Computed values

BLYP predicts that CuNi in P-6m2 has an average band velocity magnitude at EF of 3.487 10⁵ m/s.
DFT-LDA predicts that Co2P in Fm-3m (ε_biax = +2.25% in the (001) plane, all other strains zero) has an average band velocity magnitude at EF of 4.604 10⁵ m/s, an E_strain of 20.78 meV/atom and a mean in-plane stress (negative in compression) of 12.81 GPa.
GGA-PBEsol predicts that GaIr2Pb in P-6m2 has an average band velocity magnitude at EF of 4.454 10⁵ m/s.
GGA-PBE predicts that CoFeNiPt in Pmmm (+2% strain along [010], no Poisson relaxation) (remark: doubtful) has an average band velocity magnitude at EF of 3.510 10⁵ m/s.
GGA-PBE gives LaY in P3m1 (strained +0.75% in shear between [1-100] and [11-20]) (remark: doubtful) an average band velocity magnitude at EF of 2.223 10⁵ m/s.
PBE+D3(BJ) predicts that GePb3 in P-4m2 (remark: doubtful) has an average band velocity magnitude at EF of 5.518 10⁵ m/s.
WC gives CdSe in Fm-3m an average band velocity magnitude at EF of 4.399 10⁵ m/s.
GGA-PBE gives Ni3Si in Pm-3m an average band velocity magnitude at EF of 1.632 10⁵ m/s.
rVV10 gives L12 Cu3Ag in Pm-3m (-2% biaxial strain in the (001) plane) (remark: doubtful) an average band velocity magnitude at EF of 8.357 10⁵ m/s.
LAK predicts that ordered Hf0.5Ti0.5Si in Cmmm (remark: doubtful) has an average band velocity magnitude at EF of 4.254 10⁵ m/s.
r²SCAN gives Ca2GeLi in F-43m (remark: doubtful) an average band velocity magnitude at EF of 4.610 10⁵ m/s.
GGA-PBE predicts that B2 CuZr (under biaxial strain of -1% in the (111) plane) has an average band velocity magnitude at EF of 3.002 10⁵ m/s.